Calculations on the dissociative attachment process e + C2F5CH2OH → H + CF3CF2CH2O⁻ in the gas phase (parent molecule: 2,2,3,3,3-pentafluoro-1-propanol) with CCSD(T)//ωB97X-D3(BJ) (remark: not checked against measurements) yield a reaction threshold energy from thermochemistry at 0 K of 1.87 eV. Calculations on the gas-phase dissociative electron attachment e⁻ + Ru(CO)(tBu-dad) → Ru(CO)⁻ + tBu-dad (tBu-dad: 1,4-di-tert-butyl-1,4-diazabutadiene) with ωB97M-V//ωB97X-D3(BJ) (remark: not checked against measurements; a ground state's spin is unsure) yield a reaction threshold energy from thermochemistry at 0 K of 1.53 eV. Calculations on the gas-phase dissociative electron attachment e⁻ + GaMe3(py) → GaMe2(py) + CH3⁻ (py: pyridine) with ωB97M-V//ωB97X-D3(BJ) (remark: not checked against measurements) yield a reaction threshold energy from thermochemistry at 0 K of 3.04 eV. With r2SCAN-D4//ωB97X-D3(BJ), we obtain for the gas-phase dissociative electron attachment e⁻ + P(SMe)3 → P(SMe)2 + SMe⁻ (remark: not checked against measurements) a reaction threshold energy from thermochemistry at 0 K of 0.76 eV. With ωB97M-V//ωB97X-D3(BJ), we obtain for the gas-phase ion-pair formation e⁻ + GaCl2(NMe2) → GaCl2⁻ + NMe2⁺ (rearranged) + e⁻ (remark: not checked against measurements) a reaction threshold energy from thermochemistry at 0 K of 5.77 eV. Calculations on the gas-phase dissociative ionization e⁻ + CoCp(CO)(py) → Co(CO)(py) + Cp⁺ + 2 e⁻ (py: pyridine) with r2SCAN-D4//ωB97X-D3(BJ) (remark: not checked against measurements; a ground state's spin is unsure) yield a reaction threshold energy from thermochemistry at 0 K of 10.85 eV. Calculations on the gas-phase dissociative ionization e⁻ + Pt(CO)3(PMe3) → Pt(CO)2(PMe3) + CO⁺ + 2 e⁻ with ωB97M-V//ωB97X-D3(BJ) (remark: not checked against measurements) yield a reaction threshold energy from thermochemistry at 0 K of 14.93 eV. With CCSD(T)//ωB97X-D3(BJ), we obtain for the gas-phase dissociative ionization e⁻ + Zr(NMe2)2 → Zr(NMe2)⁺ (rearranged) + NMe2 + 2 e⁻ (remark: not checked against measurements; a ground state's spin is unsure) a reaction threshold energy from thermochemistry at 0 K of 9.71 eV. Calculations on the gas-phase dissociative electron attachment e⁻ + NbCl4(OtBu) → NbCl3(OtBu) + Cl⁻ with r2SCAN-D4//ωB97X-D3(BJ) (remark: not checked against measurements) yield a reaction threshold energy from thermochemistry at 0 K of -0.14 eV. With ωB97M-V//ωB97X-D3(BJ), we obtain for the gas-phase dissociative electron attachment e⁻ + P(NH2)(OtBu)2 → P(OtBu)2⁻ + NH2 (remark: not checked against measurements) a reaction threshold energy from thermochemistry at 0 K of 3.01 eV. Calculations on the gas-phase ion-pair formation e⁻ + As(NEt2)2(OH) → As(NEt2)2⁺ + OH⁻ + e⁻ with B2GP-PLYP-D3(BJ)//ωB97X-D3(BJ) (remark: not checked against measurements) yield a reaction threshold energy from thermochemistry at 0 K of 7.38 eV. With r2SCAN-D4//ωB97X-D3(BJ), we obtain for the gas-phase dissociative electron attachment e⁻ + MoCl5(py) → MoCl5⁻ + pyridine (py: pyridine) (remark: not checked against measurements) a reaction threshold energy from thermochemistry at 0 K of -2.78 eV.